r2SCAN+rVV10 gives Rb3UPu2S6 (C2/m) an electron effective mass along the a axis of 3.2 mₑ and an electron effective mass along [010] of 7.0 mₑ.